Simulation summary

Within harmonic transition-state theory on r2SCAN+rVV10//rev-vdW-DF2, the reaction Ru(chd)(CO)3* → Ru(CO)3* + chd* on Ru(0001) precovered with 7.5 NH per nm² (1.59 nm² cell, chd: 1,3-cyclohexadiene) (remark: the same calculation in rev-vdW-DF2 missed its lab check on clean surfaces' barriers; only an estimate, as no saddle converged; may be too fast, as any rise to the separated fragments isn't counted) is found to have a log10 of the forward rate constant in s⁻¹ (200 °C) of -6.6, a log10 of the forward rate constant in s⁻¹ (300 °C) of -2.7, a log10 of the forward rate constant in s⁻¹ (400 °C) of 0.0 and a log10 of the reaction probability per collision from the gas (300 °C, if the layer doesn't block it) of 0.0.